Calculated properties

According to r²SCAN, the Tb₂MgS₄ (310) surface [Fd-3m, no. 227] has an E_surf of 0.77 J m⁻². At the r²SCAN level, the YAu₃ (132) surface [Cmcm, no. 63] shows an E_surf of 1.06 J m⁻². At the r²SCAN level, the Sm₄Re₃Al₅ (001) surface [P2₁, no. 4] shows an E_surf of 1.47 J m⁻². At the r²SCAN level, the LaNi₂Ir₃ (120) surface [Amm2, no. 38] (no spin) shows an E_surf of 2.01 J m⁻². At the r²SCAN level, the Lu₃Ga₅O₁₂ garnet (100) surface shows an E_surf of 1.73 J m⁻². At the r2SCAN+rVV10 level, the Cs₃InS₃ (10-1) surface [C2/m, no. 12] shows an E_surf of 0.27 J m⁻². At the r2SCAN+rVV10 level, the BiNiFeSbS₂ (110) surface [P2₁, no. 4] shows an E_surf of 0.83 J m⁻². At the r²SCAN level, the Ag₁₂PbMg₅Ge₆Se₂₄ (110) surface [C2, no. 5] shows an E_surf of 0.41 J m⁻². At the r2SCAN+rVV10 level, the KNbTe₂ (10-11) surface [P-6m2, no. 187] (remark: may be polar) shows an E_surf of 0.48 J m⁻². According to r²SCAN, the (101) surface of Be5Ge2Si3N10 [I-4] (remark: may be polar) has an E_surf of 3.07 J m⁻². At the r²SCAN level, the DyIn₃O₆ (101) surface [I2₁2₁2₁, no. 24] shows an E_surf of 1.30 J m⁻². According to r²SCAN, the Ta₄FeSi (112) surface [P4/mcc, no. 124] has an E_surf of 2.78 J m⁻².